Computed values

Formula  System  Functional  a [Å]  Length of lattice vector b [Å]  Average nearest-neighbor distance [Å]  out-of-plane distance between the outermost atoms [Å]
Cr$_{4}$Ru  (100) slab, roughly 10 Å in thickness, corresponding to a {210} face of the cubic parent  PBEsol  2.837  6.409  2.370  8.482